{"formula": "LaTaO4", "sg": "Cmc2_1, #36", "case": "C-for-O substitution (site 3 of 4), on 1 of 16 sublattice sites", "xc": "HSE06", "calculated gap between filled and empty levels [eV]": 2.001, "net spin moment of the cell [μB]": 2, "largest spin moment on one atom [μB]": 1.081}
{"formula": "Mg4Pt5Cu", "sg": "P4/mmm, #123", "case": "neutral B at an interstitial site, 40 atoms per supercell, pure elements as reference", "xc": "r2SCAN", "defect formation energy [eV]": 1.02}
{"formula": "TaPt8", "sg": "I4/mmm, #139", "case": "(001) face, 5.9 Å slab", "xc": "LDA", "density of states within about 0.2 eV of the Fermi level [states/eV per atom]": 0.962}
{"formula": "La2Ni2Ga", "sg": "P4/mbm, #127", "case": "(100) face, 7.2 Å slab", "xc": "mBEEF", "density of states within about 0.2 eV of the Fermi level [states/eV per atom]": 0.676}
{"formula": "AgInHfS4", "sg": "Imma, #74", "case": "Cd-for-In substitution, on 1 of 4 sublattice sites", "xc": "r2SCAN", "lattice constant a [Å]": 7.425, "lattice constant b [Å]": 7.657, "lattice constant c [Å]": 11.10, "mean distance from the doped site to its 6 nearest neighbours [Å]": 2.705, "change in volume per atom [%]": 0.188}
{"formula": "CaSnP2O8", "sg": "C2/m, #12", "xc": "r2SCAN", "calculated widest gap near the Fermi level [eV]": 4.358, "calculated gap between filled and empty levels [eV]": 4.358}
{"formula": "IrPd3", "sg": "I4/mmm, #139", "case": "neutral Pd vacancy (site 1 of 2), 32-site supercell, μ_Ir at the Ir-rich limit", "xc": "HSE06", "remark": "doubtful: it includes the strain energy of another functional's geometry", "defect formation energy [eV]": 1.91}
{"formula": "ordered Mg0.5Cd0.25Zn0.25Se", "sg": "I-42m, #121", "case": "As-for-Se substitution, on 1 of 16 sublattice sites", "xc": "HSE06", "remark": "doubtful", "calculated widest gap near the Fermi level [eV]": 1.622, "net spin moment of the cell [μB]": 1, "largest spin moment on one atom [μB]": 0.356}
{"formula": "Ir3Co", "sg": "R-3m, #166", "case": "(11-20) face, 5.4 Å slab", "xc": "BEEF-vdW", "work function [eV]": 5.15}
{"formula": "HfTi4NbN6", "sg": "P4mm, #99", "case": "Zr-for-Hf substitution, on 1 of 4 sublattice sites", "xc": "N12", "remark": "doubtful: it includes the strain energy of another functional's geometry", "substitution energy [eV]": 0.26}
{"formula": "Mo2SSeTe2", "sg": "Cm", "case": "sheet, 1 layer", "xc": "r²SCAN+D3(BJ)", "remark": "doubtful", "electron affinity [eV]": 3.96}
{"formula": "Rb2GeBr2I2", "sg": "I4/mmm, #139", "xc": "PET-OMat-S+D3(BJ) (machine-learned potential)", "lowest optical phonon at the zone centre (negative if imaginary) [cm⁻¹]": -35.75}